{"compound": "ordered In0.5Al0.5P", "space_group": "P-4m2, #115", "system": "interstitial Pt", "method": "hybrid DFT (HSE06)", "closest platinum–phosphorus distance, charge state +1 [Å]": 2.24, "closest platinum–phosphorus distance, charge state 0 [Å]": 2.35}
{"compound": "amorphous oxide of In and Ga in the atomic ratio 1:2", "system": "O atom (bonded to 1 In and 2 Ga; 3.40 Å from the defect) at an O vacancy (charge +2; the missing O was bonded to 1 In and 2 Ga; nearest metals In at 2.4 Å, Ga at 2.5 Å, Ga at 2.6 Å, Ga at 2.8 Å and Ga at 3.2 Å)", "method": "HSE06 on r2SCAN geometries", "remark": "such values missed their lab check; a learned potential made the glass; includes a lasting rearrangement of the glass", "nuclear quadrupole coupling constant C_Q of ¹⁷O [MHz]": 2.33}
{"compound": "a Si dangling bond (backed by two Si and one O) with added F near the interface of HfO2/SiO2 on Si(001) (model 2)", "system": "0.6 Å into the Si from interface 1, the upper (001) face of Si against SiO2", "method": "DFT (r2SCAN)", "remark": "one site in one model; the site was built around H, so may be tight; a lower structure may be missing; not checked against measurements", "binding energy ΔE_b at E_F − E_V(Si) = 0 (reference: F interstitial 6.6 Å into the Si, positive for a bound state) [eV]": 3.12, "BE vs. interstitial F at depth 6.6 Å in Si (E_F at Si midgap, positive = bound) [eV]": 3.49, "binding energy relative to interstitial F at a depth of 6.6 Å in the Si (positive if bound) with the Fermi level at the Si conduction band minimum [eV]": 3.61}
{"compound": "AlSb (space group F-43m) doped with 5.4×10²⁰ cm⁻³ C occupying 3.12% of the Al sublattice", "system": "periodic array of neutral dopants, at the undoped r2SCAN+rVV10 lattice, no spin-orbit coupling", "method": "LAK on r2SCAN geometries", "remark": "not checked against measurements", "calculated mean in-gap impurity-band position ⟨E_IB⟩ − E_VBM (majority spin) [eV]": 0.63, "calculated low-energy edge of the spin-majority impurity band (IB) in the forbidden gap, measured from the VB top [eV]": 0.26, "calculated highest energy of the dopant-induced gap band in the majority spin channel with respect to the VBM [eV]": 0.71, "occupation of the spin-up (majority) impurity band in the bandgap [%]": 94, "in-gap IB weight on C (majority spin, ↑) [%]": 16, "percentage of the dopant-induced majority-spin band in the gap residing on the atoms next to carbon [%]": 49}